Simulation summary

[DFT-r2SCAN] EuSSeTl (space group R3m) (remark: doubtful): density of states within about 0.2 eV of the Fermi level = 0.730 states/eV per atom, spin polarisation near the Fermi level = 73.56 %